## Al1 Fe2 Ir2 Sn1 Ti2 [No. 115]
HISS results
calculated band gap: 0.00 eV

## Pb2Zr3O8 [C2/m], +1% biaxial strain in the (010) plane
DFT-HSE06 results
atomic volume: 16.5 A^3/atom